Calculations on rhombohedral Bi$_2$TeS$_2$ [No. 166] with r²SCAN+rVV10 yield a theoretical band gap of 1.4 eV.

Calculations on tetragonal HgBe$_4$Te$_5$ [No. 119] with HSE06 yield a theoretical band gap of 1.9 eV.

Calculations on trigonal CaAlON [No. 156] with r2SCAN yield a theoretical band gap of 4.1 eV.

With G0W0 with spin-orbit coupling, we obtain for HgCd2SeS2 [Cmc21] a theoretical band gap of 1.5 eV.